Cu substituting for Si at the (111) twin boundary in MnP-type NiSi, 0.88 solute atoms per nm² by DFT (r2SCAN) (remark: the solute's site lies off the boundary plane) → minimum Cu-Si distance 2.19 Å, minimum Cu-Ni distance 2.35 Å, dilation normal to the GB plane relative to the clean GB -0.04 Å